{"compound": "freestanding Hf0.5Zr0.5O2 membrane with (001) faces and 6 cation layers, derived from the monoclinic P21/c polymorph", "system": "Hf and Zr in alternate planes, 2×1 cell, bare, doped with 1 Zn for Hf and 1 O vacancy per 53 Å² cell, dopants in the second cation layer at the face with the lower vacuum level before doping", "method": "LDA on r2SCAN+rVV10 geometries", "remark": "not checked against measurements", "E_sol relative to wurtzite ZnO (taken up) and monoclinic HfO2 (given off) [eV per Zn]": 0.848, "doping-induced change in the vacuum-level step (face with the higher undoped vacuum level minus face with the lower) [eV]": -0.46}